r2SCAN meta-GGA run on O vacancy with added 2 F near the interface of SiO2 on the polar faces of 4H-SiC, 0.9 Å into a-SiO2 from interface 1 (a-SiO2 on Si-face (0001) 4H-SiC) (remark: one site in one model; shallow levels aren't counted) finished: most stable charge state from the VBM to the CBM of 4H-SiC = 0.00 e